DFT results

## methylated amorphous SiO2 with 2.8 Si-CH3/nm² and 1.4 OH/nm² (model of SiOCH), reaction O-H* + Ru(EtCp)2 → O-Ru(EtCp)* + EtCpH (Ru(EtCp)2 = bis(ethylcyclopentadienyl)ruthenium) at a full inhibitor layer of octylphosphonic acid (bound by OctPO3H2 + OH* → PC8H18O3* + H2O; 0.7 per nm²), 1.45 nm² of surface per supercell
r2SCAN+rVV10 results
remark: one patch of a glass that a learned potential made; the slab may have a lower form
H–C distance of the forming or breaking bond in the activated complex: 1.35 Å
Ru–O distance of the forming or breaking bond in the activated complex: 2.14 Å
O–H distance of the forming or breaking bond in the activated complex: 1.26 Å
reacting Ru-C distance at the transition state, shortest of 5: 2.17 Å
r_TS(Ru–C), longest of 5 reacting contacts: 2.99 Å